Simulation summary

AsCuNa2Se4 in I-42m, cell parameters taken from Na2CuAsS4 | r2SCAN | mean distance to the nearest neighbour: 2.391 Å | mean distance from the Se site to its 2 nearest neighbours: 2.319 Å